DFT results

compound	case	method	remark	result
a free-standing (001) film of 6 cation layers cut from polar orthorhombic (Pca21) ZrO2	polar axis c, with 1 × (O²⁻ added on the positive face and O²⁻ taken off on the negative face) per 27 Å² cell, faces named by its polarization as cut	LDA on r2SCAN+rVV10 geometries	not checked against measurements; the film left that phase as it relaxed, and what it became depends on the search	surface excess energy per unit area relative to the parent crystal, averaged over both sides 1.839 J/m²; E − E(bulk monoclinic P21/c) 550.8 meV per cation; vacuum level difference between the polar faces (positive minus negative) -0.27 eV
a free-standing (111) film of 5 cation layers cut from polar orthorhombic (Pca21) Hf0.5Zr0.5O2	polar axis c, Hf and Zr in alternate planes, in-plane lattice relaxed, with areas as cut, bare	LDA on r2SCAN+rVV10 geometries	not checked against measurements; includes the effect of the field from its faces' net charge	surface excess energy per unit area relative to the parent crystal, averaged over both sides 1.510 J/m²; E − E(bulk monoclinic P21/c) 471.1 meV per cation
free-standing (111) slab of polar orthorhombic (Pca21) HfO₂ with 5 cation layers	polar direction c, 3 O → 2 N exchanges at a density of 1 per 45 Å² on each side	PBEsol on r2SCAN+rVV10 geometries	not checked against measurements; includes the effect of the field from its faces' net charge	slab excess energy over the bulk crystal and isolated NH₃ and H₂O at 0 K, divided by the combined area of both faces 3.132 J/m²; ΔE vs. bulk m-phase (P21/c) and free NH₃ and H₂O at 0 K 938.1 meV per cation; reaction energy per 3 O replaced by 2 N in the bare film, consuming NH₃ and releasing H₂O (negative if favorable) 4.794 eV